DFT results

tetragonal VZn3 [P4/mmm]
functional: r2SCAN
interband ε2 (3 eV): 13
interband ε2 (5 eV): 11

orthorhombic MgCu6Zn5 [Cmmm]
functional: r2SCAN
interband ε2 (0.5 eV): 117
interband ε2 (0.75 eV): 27
interband ε2 (1 eV): 8.9
interband ε2 (1.25 eV): 4.0
interband ε2 (1.5 eV): 2.2
interband ε2 (2 eV): 1.0

BaPa4O10 [I4/mmm]
functional: r2SCAN
interband ε2 (0.5 eV): 26
interband ε2 (0.75 eV): 7.8
interband ε2 (1 eV): 3.6
interband ε2 (1.25 eV): 2.7
interband ε2 (1.5 eV): 0.96
interband ε2 (2 eV): 0.85

cubic SrCaTiNbO6 [F-43m]
functional: r²SCAN+U
interband ε2 (3 eV): 0.21
interband ε2 (5 eV): 3.9

cubic PtSbSe [P213]
functional: r2SCAN
interband ε2 (3 eV): 15
interband ε2 (5 eV): 9.3

tetragonal BaIn2Ga2 [I4/mmm]
functional: r2SCAN
interband ε2 (0.5 eV): 51
interband ε2 (0.75 eV): 29
interband ε2 (1 eV): 28
interband ε2 (1.25 eV): 30
interband ε2 (1.5 eV): 27
interband ε2 (2 eV): 27

hexagonal Sr2Ni2AsP [P-6m2]
functional: r2SCAN
interband ε2 (0.5 eV): 1.8
interband ε2 (0.75 eV): 30
interband ε2 (1 eV): 15
interband ε2 (1.25 eV): 11
interband ε2 (1.5 eV): 8.5
interband ε2 (2 eV): 6.1

tetragonal Sr4GaP4 [P42/nmc]
functional: r²SCAN+rVV10
interband ε2 (3 eV): 5.5
interband ε2 (5 eV): 8.4